ordered Sc2Sn0.5Ge0.5O2 (Cmmm) by HSE06 hybrid DFT (remark: doubtful: it includes the strain energy of another functional's geometry) => energy of mixing from Sc2SnO2 and Sc2GeO2 in the I4/mmm structure 2.147 meV/atom